First-principles data

Ba2InO3Cl (P4/nmm, #129) by DFT (PBEsol) => εs 25
Ag3NbS2TeSe (Cm, #8), +2% biaxial (001) strain at constant perpendicular cell length by DFT (PBEsol) => εs 6
Ga2Al2PAs3 (Fmm2, #42) by DFT (r2SCAN) => εs 11
Sb2ZrO5 (Cmc21, #36) by DFT (PBEsol) => εs 22
KRb3SeSO6 (P3m1, #156) by r2SCAN+D3(BJ) => εs 6
BeZn3Te4 (P-4m2, #115), (100)-plane biaxial strain: -1.2% by DFT (PBEsol) => εs 11
Ba2ZnF6 (P-3m1), +0.75% uniaxial strain along [0001] by DFT (PBEsol) => εs 16
Sr2Ca2AsS2Cl (Imm2, #44) by DFT (r2SCAN) => εs 13